Task: estimate the MS2 result for Ti2AlC MAX phase (P63/mmc).
Answer: mean density of states in a window of roughly ±0.2 eV centred on EF 0.354 states/eV per atom

Task: estimate the r2SCAN result for Cu4P (I4/m) (on the lattice of Cu4As) (remark: without LO-TO splitting).
Answer: highest-frequency Γ mode without LO–TO splitting 195 cm⁻¹

Task: estimate the HSE06 result for Si4Ti3Zr (Cm).
Answer: formation energy -0.84 eV/atom

Q: What does SCAN give for TaW7 (P4/mmm)?
A: The calculated band gap is 0.00 eV.